Computed values

Crystal	Space group	Case	Method	Remark	Result
MgZn7Se8	F-43m, No. 216	Sr on the Zn site, chemically ordered alloy, 4b position with a first shell of 4 Se at a mean radius of 2.47 Å, each μ fixed at its elemental-phase value	rev-vdW-DF2 with HSE06 band edges	not converged with the cell's size; not checked against measurements	E_form (E_F at midgap) -1.17 eV; stable charge state q at midgap E_F 0.00 e
YAG (Y3Al5O12)	Ia-3d	vanadium (V, which isn't a vacancy) on Al's site, on the 16a site with 6 O neighbours at a mean 1.92 Å, with the pure elements as reservoirs	r2SCAN with HSE06 band edges	not checked against measurements	E_form (E_F at midgap) 1.69 eV; stable charge state q at midgap E_F 1 e
GaAl7N8	Cm, No. 8	Ba on the Al site, ordered compound, not a random alloy, Wyckoff site 2a, 4 × N at d_avg = 1.90 Å, Δμ_i = 0 for every element i (relative to the pure element)	HSE06	a lower state may be missing; not checked against measurements	E_form (E_F at midgap) 6.63 eV; stable charge state q at midgap E_F -1 e; formation energy (charge +2, Fermi level at VBM) 6.44 eV; formation energy (charge +1, Fermi level at VBM) 6.93 eV; formation energy (charge 0, Fermi level at VBM) 7.67 eV; formation energy (charge -1, Fermi level at VBM) 9.24 eV
Ga3AlP4	P-43m, No. 215	Zn on the Al site, ordered alloy, elemental reference states for all atomic chemical potentials	r2SCAN with HSE06 band edges	not checked against measurements	E_form (E_F at midgap) 0.83 eV; stable charge state q at midgap E_F -1 e
α-GeSe	-	Bi on the Ge site, atoms exchanged with reservoirs of the pure elements	rev-vdW-DF2 with HSE06 band edges	not checked against measurements	E_form (E_F at midgap) 0.34 eV; stable charge state q at midgap E_F 1 e
Al4Sb3As	P-43m	Se on Sb's site, an ordered alloy, with the pure elements as reservoirs	rev-vdW-DF2 with HSE06 band edges	not checked against measurements	E_form (E_F at midgap) -0.85 eV; stable charge state q at midgap E_F 1 e
InAlP2	P-4m2, No. 115	Re on the Al site, atoms exchanged with reservoirs of the pure elements	r2SCAN with HSE06 band edges	not checked against measurements	E_form (E_F at midgap) 3.18 eV; stable charge state q at midgap E_F 0.00 e
HfZrO4	P-1, No. 2	Sc on the Hf site, ordered alloy, elemental reference states for all atomic chemical potentials	rev-vdW-DF2 with HSE06 band edges	not checked against measurements	E_form (E_F at midgap) 0.79 eV; stable charge state q at midgap E_F -1 e
InAl3P4	P-43m, No. 215	Na interstitial, ordered alloy, elemental reference states for all atomic chemical potentials	HSE06	a lower state may be missing; not checked against measurements	E_form (E_F at midgap) 0.93 eV; stable charge state q at midgap E_F 1 e; formation energy (charge +1, Fermi level at VBM) -0.27 eV
tausonite (SrTiO3)	-	Sc on the Ti site, atoms exchanged with reservoirs of the pure elements	rev-vdW-DF2 with HSE06 band edges	not checked against measurements	E_form (E_F at midgap) 0.61 eV; stable charge state q at midgap E_F -1 e
Al8SbAs7	F-43m, No. 216	Ti on the Al site, ordered alloy, 16e, As×4 at 2.48 Å on average, atoms exchanged with elemental reservoirs	HSE06	a hybrid suits this metal reservoir poorly; not checked against measurements	E_form (E_F at midgap) 0.51 eV; stable charge state q at midgap E_F 0.00 e; formation energy (charge +1, Fermi level at VBM) 0.22 eV; formation energy (charge 0, Fermi level at VBM) 0.51 eV; formation energy (charge -1, Fermi level at VBM) 1.89 eV
MgZn3Se4	P-43m, No. 215	Pt interstitial, ordered alloy, elemental reference states for all atomic chemical potentials	r2SCAN with HSE06 band edges	a lower state may be missing; not checked against measurements	E_form (E_F at midgap) 1.97 eV; stable charge state q at midgap E_F 0.00 e
Ge4SeS3	P-1, No. 2	Cl interstitial, ordered alloy, elemental reference states for all atomic chemical potentials	r2SCAN+rVV10 with HSE06 band edges	a lower state may be missing; not converged with the cell's size; not checked against measurements	E_form (E_F at midgap) 0.08 eV; stable charge state q at midgap E_F -1 e
tellurobismuthite (Bi2Te3)	-	Sr on the Bi site, atoms exchanged with reservoirs of the pure elements	r2SCAN+rVV10 with HSE06 band edges	not checked against measurements	E_form (E_F at midgap) -2.86 eV; stable charge state q at midgap E_F -1 e
zinc-blende InSb	F-43m, No. 216	Pd on the In site, atoms exchanged with reservoirs of the pure elements	rev-vdW-DF2 with HSE06 band edges	an unsure finite-size correction; not checked against measurements	E_form (E_F at midgap) 1.41 eV; stable charge state q at midgap E_F 0.00 e
Bi3SbTe6	R-3m, No. 166	Br on the Te site, ordered compound, not a random alloy, Wyckoff site 3a, 6 × Bi at d_avg = 3.26 Å, Δμ_i = 0 for every element i (relative to the pure element)	r2SCAN+rVV10 with HSE06 band edges	not checked against measurements	E_form (E_F at midgap) -0.61 eV; stable charge state q at midgap E_F 1 e